Calculated properties

Pt3NiO8 (space group R-3m) by rVV10 -> elastic constant C33 58.48 GPa, elastic constant C44 11.38 GPa, Poisson's ratio (Hill average) 0.280
Heusler TiCu2In, neutral titanium-on-indium antisite defect, 32-atom cell by MS0 -> density of states within about 0.4 eV of the Fermi level 0.536 states/eV per atom
Ta12Os3Ru (space group I4/mmm) by optB86b-vdW -> volume 16.9 Å³/atom
LiSrP (11-20) (space group P6_3/mmc), 6.5 Å film by r2SCAN -> ionization energy 3.54 eV
beta-Sr2GeN2 (1 1 0), 4.8 Å film by rev-vdW-DF2 -> ionization energy 2.96 eV
ZrPtNi4 (space group F-43m) by HISS -> bulk modulus 225 GPa
ZrTaSi (0 0 1) (space group I4/mmm), 7.3 Å film by HSE03 -> calculated band gap 0.00 eV
TiVN (space group P4/nmm) by r2SCAN -> lattice constant a 3.043 Å, lattice constant c 7.149 Å, density 5.661 g/cm³, mean distance to the nearest neighbour 1.989 Å, mean distance from V to its nearest neighbour 1.954 Å
LiNbO3 (space group Pm), P substituting for O (2-fold site), 1 in 18 by r2SCAN -> net spin moment of the cell 1 μB, largest spin moment on one atom 0.338 μB
MgAgZn2 (space group I-4m2), neutral Zn vacancy (site 1 of 2), 32-atom cell, from the pure elements by r2SCAN -> defect formation energy 0.80 eV
InGa3Al2N6 (10-10) (space group P31m), 4.8 Å film by PBEsol -> calculated smallest direct gap 1.383 eV
Ga6Al2NP7 (space group Pm), neutral interstitial hydrogen atom, 32-atom cell by r²SCAN+D4 -> net spin moment of the cell 1 μB, largest spin moment on one atom 0.117 μB